PdNiGe2 (0 1 0) surface (#26), film thickness 17.8 Å / LDA / vacuum work function: 4.61 eV